{"formula": "Ru3Ta", "sg": "Pm-3m, #221", "case": "neutral vacancy on the Ta sublattice (VTa), supercell of 32 atoms, under tantalum-rich conditions", "xc": "DFT (r2SCAN)", "formation enthalpy [eV]": 4.60}
{"formula": "In4S5Se", "sg": "C2", "case": "neutral Se-on-S antisite (site 1 of 3), 40-atom cell, from the pure elements", "xc": "DFT (r2SCAN)", "formation enthalpy [eV]": 0.27}
{"formula": "GeSiO4", "sg": "Cmmm", "case": "neutral Ge-on-Si antisite, 24-atom cell, from the pure elements", "xc": "MACE-MPA-0 (machine-learned potential)", "formation enthalpy [eV]": 3.03}
{"formula": "Hf2SnS6", "case": "neutral S vacancy (next to 1 Hf and 2 Sn) in a sheet, 27-atom cell, from the pure elements", "xc": "PET-OMAD-S (machine-learned potential)", "formation enthalpy [eV]": 1.61}
{"formula": "laitakarite (Bi4Se3)", "case": "neutral vacancy on the Se sublattice (VSe) (6-fold site), supercell of 28 atoms, under selenium-rich conditions", "xc": "PET-OMat-S+D3(BJ) (machine-learned potential)", "formation enthalpy [eV]": 2.09}
{"formula": "WNbTe4", "case": "neutral Te vacancy (next to 1 Nb and 2 W) in a sheet, 36-atom cell, from the pure elements", "xc": "DFT-PBEsol", "formation enthalpy [eV]": 2.12}
{"formula": "Al3PAs2", "sg": "P3m1, #156", "case": "neutral antisite P on the As sublattice (PAs) (site 1 of 2), 54-atom supercell, elemental reference states", "xc": "DFT-PBE", "formation enthalpy [eV]": -0.29}
{"formula": "ZrHfSi2O8", "sg": "I-4m2, #119", "case": "neutral antisite Hf on the Si sublattice (HfSi) (site 2 of 2), 36-atom supercell, elemental reference states", "xc": "rVV10", "remark": "doubtful: it includes the strain energy of another functional's geometry", "formation enthalpy [eV]": 2.02}
{"formula": "SnSi3C4", "sg": "P-43m, #215", "case": "neutral vacancy on the Sn sublattice (VSn), 64-atom supercell, elemental reference states", "xc": "r2SCAN+D3(BJ)", "formation enthalpy [eV]": 5.28}
{"formula": "Cu2YBaO5", "sg": "P4/mmm, #123", "case": "neutral vacancy on the O sublattice (VO) (site 2 of 2), 36-atom supercell, elemental reference states", "xc": "SevenNet-0 (machine-learned potential)", "formation enthalpy [eV]": 0.89}
{"formula": "Ir2RuTiO8", "sg": "Pmmm, #47", "case": "neutral antisite Ru on the Ir sublattice (RuIr) (site 1 of 2), 24-atom supercell, elemental reference states", "xc": "PET-OMat-S (machine-learned potential)", "formation enthalpy [eV]": -0.81}
{"formula": "SnHfS3Se", "sg": "P3m1, #156", "case": "neutral interstitial Sn (Sn_i), 24-atom supercell, elemental reference states", "xc": "LAK", "remark": "doubtful: it includes the strain energy of another functional's geometry", "formation enthalpy [eV]": 3.30}
{"formula": "Mg4SSe3", "sg": "R3m, #160", "case": "neutral vacancy on the Se sublattice (VSe) (site 2 of 3), 32-atom supercell, elemental reference states", "xc": "revPBE", "remark": "doubtful: it includes the strain energy of another functional's geometry", "formation enthalpy [eV]": 3.35}
{"formula": "AlInSb2", "sg": "P-4m2, #115", "case": "neutral interstitial Al (Al_i), 32-atom supercell, elemental reference states", "xc": "DFT-PBEsol", "remark": "doubtful", "formation enthalpy [eV]": 1.71}
{"formula": "Ge2BiSb3Te8", "sg": "Pm, #6", "case": "neutral vacancy on the Te sublattice (VTe) (site 8 of 8), 28-atom supercell, elemental reference states", "xc": "DFT (LDA)", "remark": "doubtful: it includes the strain energy of another functional's geometry", "formation enthalpy [eV]": 1.91}
{"formula": "TaWMo2N4", "sg": "P3m1", "case": "neutral N vacancy (next to 1 Mo and 3 W), 32-atom cell, from the pure elements", "xc": "DFT-PBEsol", "formation enthalpy [eV]": 1.25}
{"formula": "GeC", "sg": "R3m", "case": "neutral C vacancy (site 5 of 5), 30-atom cell, Ge-rich", "xc": "MACE-MPA-0 (machine-learned potential)", "formation enthalpy [eV]": 2.09}
{"formula": "Fe2Li2PAs", "sg": "Cmm2, #35", "case": "neutral antisite Fe on the P sublattice (FeP), biaxially strained by +1% in the (110) plane, supercell of 24 atoms, pure-element chemical potentials", "xc": "DFT-PBEsol", "formation enthalpy [eV]": 4.07}
{"formula": "TaC", "sg": "P63mc", "case": "neutral Ta vacancy (site 1 of 2), 32-atom cell, C-rich", "xc": "PET-MAD-S 1.6 (machine-learned potential)", "formation enthalpy [eV]": 3.59}
{"formula": "TiZr2HfO8", "sg": "C222, #21", "case": "neutral vacancy on the O sublattice (VO) (next to 1 Ti and 2 Zr), 36-atom supercell, elemental reference states", "xc": "DFT (r2SCAN)", "formation enthalpy [eV]": 6.21}
{"formula": "AlTaZrC", "sg": "P-3m1, #164", "case": "neutral vacancy on the Al sublattice (VAl), 32-atom supercell, elemental reference states", "xc": "DFT-PBEsol", "remark": "doubtful: it includes the strain energy of another functional's geometry", "formation enthalpy [eV]": 3.20}
{"formula": "zinc-blende BP", "sg": "F-43m", "case": "neutral B-on-P antisite, 54-atom cell, B-rich", "xc": "DFT-PBE", "remark": "doubtful", "formation enthalpy [eV]": 2.35}
{"formula": "LaYAl2O6", "sg": "R32", "case": "neutral Y vacancy, 40-atom cell, from the pure elements", "xc": "DFT-PBE", "formation enthalpy [eV]": 11.63}
{"formula": "In6GaSb7", "sg": "R3m", "case": "neutral In-on-Sb antisite (site 2 of 7), 42-atom cell, from the pure elements", "xc": "PET-OMat-S (machine-learned potential)", "formation enthalpy [eV]": 1.21}